Simulation summary

At the DFT (PBEsol) level, nickel diarsenide (space group Fm-3m, cubic) (+1.5% uniaxial strain along [110]) (remark: without LO-TO splitting) shows a highest zone-center phonon of 183 cm-1.